First-principles data

## t-phase HfO2 (space group P42/nmc) with 3.12 cation% La and 3.12 cation% P, cell and ions relaxed to zero stress, single Hf30LaPO64 SQS cell
r2SCAN+rVV10 results
remark: the tetragonal cell is distorted, and is tetragonal only on average
effective coordination number of La: 7.8
average bond distance of La to its bonded neighbors: 2.411 Å
effective coordination number of Hf: 6.5
average bond distance of Hf to its bonded neighbors: 2.128 Å
effective coordination number of P: 4.0
average bond distance of P to its bonded neighbors: 1.559 Å

## antipolar Pbca phase of Hf0.5Zr0.5O2 with La and Mo substituted on 12.5% and 6.25% of the cation sites, respectively, cell and ions relaxed to zero stress, single Hf13Zr13La4Mo2O64 SQS cell
r2SCAN+rVV10 results
effective coordination number of La: 6.9
average bond distance of La to its bonded neighbors: 2.385 Å
effective coordination number of Hf: 6.6
average bond distance of Hf to its bonded neighbors: 2.138 Å
effective coordination number of Zr: 6.6
average bond distance of Zr to its bonded neighbors: 2.149 Å